Computed values

Mg2Pd2Ga (111) surface (space group No. 15)
functional: r2SCAN
work function Φ: 3.64 eV